{"compound": "triclinic As₄In₇Sb₃", "space_group": "P1, triclinic", "system": "Ga atom occupying an In lattice site (site 2 of 4), 1 out of 14", "method": "r2SCAN", "substitution energy E_sub [eV]": 0.1}
{"compound": "cubic BaO₃Sn", "space_group": "Pm3̄m, cubic", "system": "Sr atom occupying a Ba lattice site, 1 out of 7", "method": "PBE", "remark": "doubtful: it includes the strain energy of another functional's geometry", "substitution energy E_sub [eV]": 0.2}
{"compound": "3C-SiC", "space_group": "F-43m", "system": "P substituting for Si, 1 in 27", "method": "PBEsol", "remark": "doubtful: it includes the strain energy of another functional's geometry", "substitution energy E_sub [eV]": 1.2}
{"compound": "β-Ga₂O₃", "system": "F atom occupying an O lattice site (site 1 of 3), 1 out of 18", "method": "r2SCAN+D3(BJ)", "remark": "doubtful: it includes the strain energy of another functional's geometry", "substitution energy E_sub [eV]": 1.6}